Calculated properties

At the r2SCAN+U level, NiCdP₂O₇ (space group #5) shows a shear modulus G of 55 GPa and a modulus of elasticity in tension of 145 GPa.
According to HSE06, TiCaTeO₆ (space group #149) has a computed min. direct gap of 4.59 eV.
At the r2SCAN level, inverse spinel Zn2SnO4 (space group Imma) shows a ΔHf of -1.72 eV atom⁻¹.
At the r2SCAN level, Al₂ZnGeN₄ (space group #31) (temperature: 300) shows a lattice thermal conductivity along the c axis at 300 K (BTE, r2SCAN) of 78.99 W/(m·K).
At the r2SCAN level, Zr₄YN₄ (space group #87) shows a ρph(300 K) along the best-conducting direction (r2SCAN, SOC-corrected where applicable) of 25.29 uOhm cm.
At the HSE06 level, Bi₃O₂S₃ (space group #139) shows a computed min. direct gap of 0.84 eV.
According to r2SCAN, TlPd₅Sb (space group #123) has a mean atomic volume of 17.6 Å³/atom.
At the r2SCAN level, Ga₂Ca₂O₅ (space group #61) shows a cutoff MFP giving half of the total lattice thermal conductivity at 300 K by the BTE with the r2SCAN meta-GGA of 32.9 nm, an isotopically pure average lattice thermal conductivity at 300 K (r2SCAN, BTE) of 2.67 W/(m·K) and a four-phonon scattering rate of heat-carrying phonons normalized to their total rate at 300 K (Boltzmann equation, r2SCAN functional) of 13.3 %.
According to r2SCAN, In₃Nb₁₃ (space group #38) has a ρ of 8.62 g/cm3, a formation energy with respect to competing phases of 53 meV per atom, an E_coh of 5.69 eV atom⁻¹ and an electronic density of states at the Fermi level N(EF) of 0.91 per eV per atom.
At the r2SCAN+rVV10 level, LaRu2Ge2 (space group I4/mmm) shows a net spin moment of 0.00 Bohr magnetons per atom.
At the PBEsol level, the (401) surface of Ho5Tl2Sb2 (space group Cmce) shows a surface energy γ of 1.11 J/m².
At the r2SCAN level, Ag₃Ge₅P₆ (space group #217) shows a ρ of 5.21 g/cm3, a formation energy with respect to competing phases of -13 meV per atom and an E_coh of 3.50 eV atom⁻¹.